| Crystal | Symmetry | System | Method | Remark | Cell volume per atom [Å³ per atom] |
|---|---|---|---|---|---|
| WSSe | Cm | - | GFN1-xTB (tight binding) | doubtful: it relaxed to a cell whose proportions differ from the given one's by over 8% | 18 |
| Al2GaB2Sb5 | R3m | - | MACE-MPA-0 (machine-learned potential) | - | 25 |
| MgCN2 | R-3m | - | MACE-MPA-0 (machine-learned potential) | - | 12 |
| ScNaAs2O7 | C2 | biaxially strained by +1% in the (001) plane | PET-OMAD-S (machine-learned potential) | - | 13 |
| Pb4SbAsBr2 | I-4m2 | biaxially strained by +1.5% in the (001) plane | PET-OMAD-S (machine-learned potential) | - | 32 |
| NiCoMn5 | R3m | - | PET-OMat-S (machine-learned potential) | - | 11 |
| Cr2Nb2RuN5 | Imm2 | - | MACE-MPA-0 (machine-learned potential) | - | 10 |
| Si3As4 | P-43m | - | r²SCAN | - | 22 |
| CuCd | P4/mmm | - | SevenNet-l3i5 (machine-learned potential) | - | 16 |
| Pd7Ta | I4/mmm | - | SevenNet-0 (machine-learned potential) | - | 16 |
| W2S3 | P21/m | biaxially strained by -0.5% in the (001) plane | GFN1-xTB (tight binding) | - | 17 |
| W12MoNb2Ta | Fmmm | under 4 GPa | PET-MAD-S 1.6 (machine-learned potential) | - | 16 |